Computed values

the aqueous cleavage of the Si-Si bond of SiH-Si under the dimer of a nine-atom cage cut from Si(100) and capped with H (a cluster model of silicon) by HF (3 further explicit waters, etchant at 1 mol/L, direct path with no adduct) was studied in ωB97M-V/C-PCM//B3LYP-D4 (remark: this method missed its lab check), where its free energy of the pre-reaction complex with respect to the isolated reactants at 25 °C equals 36.2 kJ mol⁻¹, its ΔG(separated reactants → intermediate) at 25 °C, with the bond cleaved and a new substituent on the central atom equals 115.8 kJ mol⁻¹, its Gibbs free energy of TS2 (2 H transfers) relative to the separated reactants at 25 °C equals 121.9 kJ mol⁻¹ and its free energy of the product complex with respect to the isolated reactants at 25 °C equals -37.0 kJ mol⁻¹.

Within PBE0-D3(BJ)/SMD//B3LYP-D4, hydrolysis of the Si–N bond in the silicon nitride cluster model Si(OH)3-NHSiF3 by water in aqueous solution (3 further explicit waters, in pure water, associative path) (remark: this method missed its lab check) is found to have a free energy of the pre-reaction complex with respect to the isolated reactants at 25 °C of 5.2 kJ mol⁻¹, a G(adduct intermediate) − G(separated reactants) at 25 °C of 76.2 kJ mol⁻¹, a G(TS2) − G(separated reactants) for Si–N bond breaking with H transfer at 25 °C of 80.2 kJ mol⁻¹ and a free energy of the product complex with respect to the isolated reactants at 25 °C of -17.9 kJ mol⁻¹.